crystal; space group; case; theory; remark; result
NaHSO4·H2O; Cc, #9; -; r2SCAN meta-GGA; -; max. polar LO freq. 3632 cm-1
CaB6; Pm-3m, #221; -; r²SCAN with spin–orbit coupling; The undoped crystal's own electrons and holes change the coefficient by 10 μV/K or more up to 10²⁰ per cm³ at 300 K, up to 10²⁰ at 600 K and up to 10²⁰ at 900 K, and the second set's often at heavier doping and lower temperature too. Those values hang on the overlap, and on giving electrons and holes the same relaxation time. r2SCAN can close a real gap. HSE06 gives these bands a gap of 0.37 eV; "undoped electrical conductivity over relaxation time at 300 K 5.9 ×10¹⁸ per Ω m s; undoped electrical conductivity over relaxation time at 600 K 11 ×10¹⁸ per Ω m s; undoped electrical conductivity over relaxation time at 900 K 17 ×10¹⁸ per Ω m s"
Pr2O2Te; I4/mmm, #139; holes; r²SCAN with spin–orbit coupling; -; "Seebeck coefficient S at T = 900 K and doping concentration 1e+18 cm⁻³ 762 uV/K; Seebeck coefficient S at T = 900 K and doping concentration 1e+19 cm⁻³ 564 uV/K; Seebeck coefficient S at T = 900 K and doping concentration 1e+20 cm⁻³ 366 uV/K; Seebeck coefficient S at T = 900 K and doping concentration 1e+21 cm⁻³ 172 uV/K"
TaZn2; P63/mmc; -; r2SCAN meta-GGA; -; "mean CLTE (1000 K) 11.0 ppm/K; mean CLTE (1300 K) 11.1 ppm/K"
NaInW2O8; P2/c, #13; absolute temperature 300 K; r2SCAN meta-GGA; -; "lattice contribution to the thermal conductivity along a within one grain of size 100 nm 1.4 W/m·K; lattice thermal conductivity along the b axis within a single 100 nm grain 2.1 W/m·K; c-axis lattice thermal conductivity of a single 100 nm grain 4.3 W/m·K"
Sr3CaRhO6; R-3c, #167; -; r2SCAN meta-GGA; -; "square root of the c-axis mean-square displacement (MSD) of Sr at 298 K 0.075 Å; rms vibrational amplitude of strontium in a direction perpendicular to c at 298 K 0.076 Å; square root of the c-axis mean-square displacement (MSD) of Ca at 298 K 0.064 Å; rms vibrational amplitude of calcium in a direction perpendicular to c at 298 K 0.077 Å; square root of the c-axis mean-square displacement (MSD) of Rh at 298 K 0.054 Å; rms vibrational amplitude of rhodium in a direction perpendicular to c at 298 K 0.058 Å"
Li3Ag2Ge3; Pn-3m, #224; negative charge carriers (e⁻); HSE06 with spin–orbit coupling; -; "Seebeck coefficient S at T = 600 K and doping concentration 1e+18 cm⁻³ -18 uV/K; Seebeck coefficient S at T = 600 K and doping concentration 1e+19 cm⁻³ -18 uV/K; Seebeck coefficient S at T = 600 K and doping concentration 1e+20 cm⁻³ -20 uV/K; Seebeck coefficient S at T = 600 K and doping concentration 1e+21 cm⁻³ -30 uV/K"
Sn2O(CN2); Pccn, #56; negative charge carriers (e⁻); HSE06 with spin–orbit coupling; -; "Seebeck coefficient S at T = 600 K and doping concentration 1e+18 cm⁻³ -565 uV/K; Seebeck coefficient S at T = 600 K and doping concentration 1e+19 cm⁻³ -369 uV/K; Seebeck coefficient S at T = 600 K and doping concentration 1e+20 cm⁻³ -188 uV/K; Seebeck coefficient S at T = 600 K and doping concentration 1e+21 cm⁻³ -74 uV/K"
hexagonal FeGe; P6/mmm; -; r2SCAN meta-GGA; -; "Fe RMS displacement per axis at 0 K 0.040 Å; Ge RMS displacement per axis at 0 K 0.041 Å"
inverse trirutile Cr2WO6; P42/mnm, #136; -; PBEsol+U; without LO-TO splitting; highest optical phonon frequency at Γ 843 cm-1
Ge3(PO4)F3; P1, #1; negative charge carriers (e⁻); r²SCAN with spin–orbit coupling; -; "Seebeck coefficient S at T = 600 K and doping concentration 1e+18 cm⁻³ -715 uV/K; Seebeck coefficient S at T = 600 K and doping concentration 1e+19 cm⁻³ -517 uV/K; Seebeck coefficient S at T = 600 K and doping concentration 1e+20 cm⁻³ -322 uV/K; Seebeck coefficient S at T = 600 K and doping concentration 1e+21 cm⁻³ -144 uV/K"
Ba2MgH6; P-3m1; holes; r²SCAN with spin–orbit coupling; -; "Seebeck coefficient S at T = 900 K and doping concentration 1e+18 cm⁻³ 770 uV/K; Seebeck coefficient S at T = 900 K and doping concentration 1e+19 cm⁻³ 571 uV/K; Seebeck coefficient S at T = 900 K and doping concentration 1e+20 cm⁻³ 373 uV/K; Seebeck coefficient S at T = 900 K and doping concentration 1e+21 cm⁻³ 177 uV/K"